First-principles data

crystal & case & theory & remark & E_bind (>0 = bound) relative to free NH•, charge +1 before and after [eV] & E_bind (>0 = bound) relative to free NH•, charge 0 before and after [eV] \\
\hline
O-vacancy defect with NH added, near the a-HfO2/a-SiO2 heterointerface & 0.3 Å from interface 1 on the amorphous HfO2 side & HSE06 & one site in one model; not checked against measurements & 4.66 & 6.02 \\